[vdW-DF] rhombohedral LaIr2CoAl4 (space group R-3m, no. 166), neutral Vac_Al defect (13-fold site), 32-atom host supercell, chemical potentials taken from the elemental phases (remark: doubtful: it includes the strain energy of another functional's geometry): ΔE_f = 3.01 eV
[HSE06+D3(BJ)] monoclinic ZrTi2Sn2S10 (space group C2/m, no. 12), two-dimensional (2D) nanosheet, 1 monolayer: electron effective mass = 0.54 m_e